First-principles data

DFT (PBEsol) predicts that an isolated Sb adatom at the A-type step (square microfacet) of Rh(111) has a distance to the closest Rh atom at the foot of the step of 2.65 Å, a Bader charge at the step's foot of 0.44 e and a magnitude of the Hirshfeld spin moment at the step's foot of 0.00 μB.
DFT (PBEsol) predicts that a single W atom adsorbed on a pseudomorphic Rh bilayer on Ru(0001) (remark: the added element's arrangement is assumed) has a closest Rh separation at the energetically most favourable adsorption site of 2.28 Å, a zad − z_top(clean) at the lowest-energy site of 1.60 Å, a Bader charge at the preferred adsorption site of 0.76 e, an adatom local spin magnetic moment, magnitude, by Hirshfeld analysis at the energetically most favourable site of 0.00 μB and a ΔE_hcp-fcc of -0.234 eV.